DFT results

zinc-blende BN, Ca_i diffusion, q=+2 by RPA+ on HSE06's orbitals (remark: In r2SCAN a form with the displaced host atom further from the guest, or the host further rearranged, lies up to 0.3 eV below the lowest compact form; this method missed its lab check) → E_mig for diffusion in three dimensions 2.09 eV
Sr2FeTaO6 (P21/c), (010) surface, ending in 2 O over Sr2FeTaO2 by r2SCAN+U → surface energy γ 1.41 J/m^2
monoclinic ZrO2 (#14), Cl_O–Sc_Zr by DFT-HSE06 → pair binding energy for Cl_O^+1 + Sc_Zr^-1 ⇌ (Cl_O–Sc_Zr)^0 (> 0 is attractive) 0.71 eV, pair binding energy for Cl_O^0 + Sc_Zr^-1 ⇌ (Cl_O–Sc_Zr)^-1 (> 0 is attractive) 0.57 eV
Zn0.857Pb0.143Te (#216), substitutionally disordered alloy by r2SCAN+rVV10 (remark: The cell didn't keep the structure that is given, since its atoms moved up to 1.4 Å from their sites, so its values are those of a distorted form) → mean atomic volume 29.7 Å^3/atom